{"formula": "amorphous InGaZnO_x (In/Ga/Zn molar ratio 1/3/6)", "case": "O atom (bonded to 1 Ga and 2 Zn at 1.85 to 1.97 Å) (the higher in coupling of 2 such), quenched structure 6, no defects", "xc": "r²SCAN with semicore states", "remark": "such values missed their lab check; a learned potential made the glass", "electric quadrupole coupling constant C_Q of the O-17 nucleus [MHz]": 4.36}
{"formula": "3C-SiC", "case": "Cu_C, q = +2, S = 1/2, n_def = 1 × 10²⁰ cm⁻³, no scattering by free electrons or holes", "xc": "HSE06 (partly with r²SCAN force constants) + T-matrix and Boltzmann transport", "remark": "the same calculation in r2SCAN missed its lab check on dopants that give free carriers; leaves out scattering by the defect's spin or reorientation; may not be converged in the phonon mesh; rough, as its electronic state depends on the k-points", "κ_lat at 300 K with the defects modeled as pure mass disorder [W/m-K]": 264}
{"formula": "bare wurtzite ZnO(10-10)", "case": "ordered monolayer of C6H6O (R-OH → RO* + H*, R = phenyl, H* on a surface anion), 3.98 molecules per nm², 2 per cell", "xc": "r²SCAN+rVV10 on rev-vdW-DF2 geometries", "remark": "this kind of calculation missed its lab check; such changes were mostly too negative", "change in work function after coating, taken as the vacuum-level step with band bending neglected [eV]": -0.04}
{"formula": "α-cristobalite SiO2(101) with a single-silanol surface concentration of 4.9 × 10¹⁴ cm⁻²", "case": "reaction O-H* + BCl3 + NH3 → O-BCl2* + NH3·HCl (first ligand exchange), cell area 1.63 nm²", "xc": "HSE06-D3(BJ)//r²SCAN+rVV10", "remark": "r2SCAN+rVV10 missed its lab check on barriers; a higher saddle may lie on the way; the saddle covers only a later part of the step; the saddle covers only part of the step", "reverse activation barrier Ea,r with respect to the adsorbed products [eV]": 0.00}
{"formula": "the first intermediate in the aqueous cleavage of the Si-O bond of SiF3-OSi(OH)3 (a cluster model of SiO2) by OH⁻", "case": "1 further explicit water, etchant at 1 mol/L, associative path; at this point: adduct", "xc": "B3LYP-D4/C-PCM", "Si-O bond distance (bond to the leaving group) [Å]": 1.662}
{"formula": "α-Al2O3", "sg": "R-3c", "case": "Si_Al-Hf_Al pair, charge -1, spin 1/2, about C3 symmetry, nucleus: Al with 6 O at 1.78 to 1.99 Å, 3.0 Å from the atom with the most spin, mean of 3 alike", "xc": "DD-PBE0 on HSE06 geometries", "remark": "this charge is never the stable one", "²⁷Al quadrupolar coupling constant [MHz]": -5.62, "local spin population from Voronoi analysis [electrons]": 0.002}
{"formula": "bare CaO(100)", "case": "reaction Ca* + WCl6(g) → [1 W in Ca's place, with 4 Cl adsorbed]* + CaCl2(g) at a top Ca atom (originally bonded to 5 O), 1.37 nm² cell", "xc": "rev-vdW-DF2//r²SCAN+rVV10", "remark": "not checked against measurements", "conversion reaction energy [eV]": -4.92}
{"formula": "the gas-phase reaction SnH3Ph → SnH3 + Ph", "xc": "a collision-limit estimate on ωB97M-V//PBE0-D3(BJ)", "remark": "not checked against measurements", "log10 k∞ (s⁻¹), upper bound, 200 °C": -17.5, "log10 k∞ (s⁻¹), upper bound, 300 °C": -11.3, "log10 k∞ (s⁻¹), upper bound, 400 °C": -6.9}